Computed values

r²SCAN ΔSCF on r²SCAN+rVV10 geometries gives a surface O atom (bonded to H and Zr, and to Sn of the adsorbate; accepting an H bond from O; 0.4 Å above the adsorbate-free surface's top heavy atom) beside intact adsorbed Sn(NMe2)4 on hydroxyl-covered monoclinic ZrO2(-111) with a bridging OH density of 4.5 × 10¹⁴ cm⁻² (adsorption density 0.75 nm⁻²) (remark: its lab check passed, but had no case like this; a bond of the surface opens) a core-level O 1s binding energy (from the vacuum level of the adsorbate-free surface, calibrated to one measured line) of 536.11 eV, a core-level O 1s binding-energy shift (relative to the substrate's own line) of 1.45 eV, an initial-state part of the O 1s shift (relative to the substrate's own line) of 0.66 eV and a final-state (screening) part of the O 1s shift (relative to the substrate's own line) of 0.79 eV.